SbSiTe4 in P-1, no. 2
functional: r2SCAN+rVV10
cell volume per atom: 33.4 Å³ per atom

nickel hafnium sulfide (NiHfS3) in R3c, no. 161
functional: r2SCAN+rVV10
cell volume per atom: 18.6 Å³ per atom

LiNbO3-type FeScO3 in R3c
functional: HSE06
computed band-gap energy: 4.01 eV

potassium palladium germanide (K2Pd3Ge) in R-3m, no. 166
functional: r2SCAN-L
magnetic moment: 0.00 μ_B/atom

K2Nd2OTe2 in I4/mmm, no. 139
functional: r2SCAN
remark: 4f moments left out; the magnetic order is undecided
maximum atomic magnetic moment μ_max: 0.07 μB
net magnetization: 0.03 T
unsigned degree of spin polarisation at EF: 10 %

Cu3Fe8GeO16 in P-4m2, no. 115
functional: r2SCAN+U
B0: 162 GPa

Zn3InAsTe3 in Pmm2, no. 25, light: sun, lifetime: 1, gap: HSE06, bands: semilocal
functional: HSE06, with r2SCAN's spin-orbit correction
computed energy gap of the cell's light-absorbing material: 1.47 eV

Ba2Zn11Mn2As2Te6Se6 in P-4m2, no. 115
functional: r2SCAN+rVV10
heat of formation: -0.81 eV per atom

CsLiFeCrV2O9 in P21/m, no. 11
functional: r2SCAN
energy lowering from the most stable collinear to a spiral spin structure: 0.0 meV per magnetic atom
fraction of the spin-twist energy cost canceled by competing exchange interactions: 70 %
deviation from collinearity of the nearest mutually rotated spins in the spin spiral: 0.00 °
magnitude of the spin-spiral wave vector q: 0 ° per nm

scandium(III) selenide in C2/m, no. 12
functional: r2SCAN+rVV10
magnetic moment: 0.00 μ_B/atom

CaAs2Se4 in P21/c
functional: r2SCAN
heat of formation: -0.69 eV per atom

titanium gallium nitride (Ti2Ga2N) in P63/mmc, no. 194
functional: r2SCAN
crystal density: 5.86 g/cm³
signed distance to the hull of all other phases (positive above): 53 meV/atom
cohesive energy Ec: 5.00 eV per atom
electronic density of states at the Fermi level N(EF): 0.53 per eV per atom